First-principles data

interstitial hydrogen in amorphous indium gallium zinc oxide (In:Ga:Zn = 1:3:6), EF = E_CBM, μ = ½E(H2) / HISS (remark: a learned potential made the glass; not checked against measurements) / standard deviation of the site-dependent formation energy for the charge state q = +1: 0.25 eV / standard deviation of E_form across sites for q = -1 (only the hydride included at q = -1): 0.39 eV